Calculated properties

formula  system  theory  remark  Ir 4f7/2 binding energy (referenced to the Fermi level, calibrated to one measured line) [eV]  Ir 4f7/2 BE shift from the substrate signal [eV]
adsorbate-free Ir (111) facet  surface Ir atom (bonded to 9 Ir, and to Si of the adsorbate; 0.1 Å above the adsorbate-free surface's top heavy atom) beside reacted SiMeCl3 (split into CH3Cl2Si (on Ir) and Cl (on Ir)), coverage 0.98 per nm²  RPBE ΔSCF on r2SCAN+rVV10 geometries  its lab check passed, but had no case like this; other products may be lower  60.53  -0.28